Calculated properties

ordered Mg₀.₇₅Hg₀.₂₅Se in P4̄3m, hole carriers by HSE06 + spin-orbit coupling → highest power factor over relaxation time (with a coefficient of at least 100 microvolt per K, 300 K) 9.9 ×10¹⁰ W/(m K² s)
ordered AlAs₀.₅P₀.₅ in I4̄2d, hole carriers by r2SCAN + spin-orbit coupling → highest power factor over relaxation time (300 K) 15 ×10¹⁰ W/(m K² s), highest power factor over relaxation time (600 K) 50 ×10¹⁰ W/(m K² s), highest power factor over relaxation time (900 K) 90 ×10¹⁰ W/(m K² s)